DFT results

LAK on r²SCAN geometries predicts that Zn$_{2}$SnO$_{4}$ (P$_{4122}$) with W at 3.12% of the Zn positions and a dopant density of 7.7×10^20 cm^-3 (periodic array of neutral dopants, site beside 6 O, at the undoped r2SCAN lattice, site symmetry 2, no spin-orbit coupling) (remark: the same calculation in HSE06 missed its lab check) has a c-axis optical effective mass of the undoped host at the same electron density in the rigid-band approximation of 0.403 m₀ and a basal-plane (⊥ c) electron conductivity mass of the pristine host under equivalent rigid-band n-type doping of 0.398 m₀.
LAK on r²SCAN geometries gives wurtzite CdS (P63mc) with Al on 1.39% of the Cd sites (2.8×10²⁰ cm⁻³) (periodic array of neutral dopants, at the undoped r2SCAN+rVV10 lattice, no spin-orbit coupling) (remark: the same calculation in HSE06 missed its lab check) a c-axis optical effective mass of the undoped host at the same electron density in the rigid-band approximation of 0.300 m₀ and a basal-plane (⊥ c) electron conductivity mass of the pristine host under equivalent rigid-band n-type doping of 0.325 m₀.